Simulation summary

At the r2SCAN+rVV10 shifted to the HSE06 gap level, MgCd2ZnSe4 (I-4) shows a theoretical onset–gap separation (E_onset − E_gap) of 0.03 eV, an energy at which direct absorption first reaches 10 per micrometre of 3.47 eV, a direct-transition absorption coefficient α(589 nm) of 0.00 per μm and a theoretical maximum power conversion efficiency of a 0.5 μm thick solar cell from direct absorption of 16.8 %.
At the r2SCAN+rVV10 shifted to the HSE06 gap level, ZnInAlTe₂Se₂ (C2, #5) shows a theoretical onset–gap separation (E_onset − E_gap) of 0.24 eV, an energy at which direct absorption first reaches 10 per micrometre of 2.57 eV, a direct-transition absorption coefficient α(589 nm) of 0.98 per μm and a theoretical maximum power conversion efficiency of a 0.5 μm thick solar cell from direct absorption of 19.8 %.